formula  case  method  remark  activation energy barrier (E_a) [eV]
amorphous SiO2 surface bearing 4.1 OH groups per nm²  reaction O-H* + O-AlBr2* → (O)2AlBr* + HBr (later ligand exchange; following O-H* + AlBr3 → O-AlBr2* + HBr; the grafted Al is bonded to one O and one OH of the surface), 1.45 nm² cell  ωB97M-V//r²SCAN+rVV10  r2SCAN+rVV10 missed its lab check on barriers; one patch of a glass that a learned potential made  1.36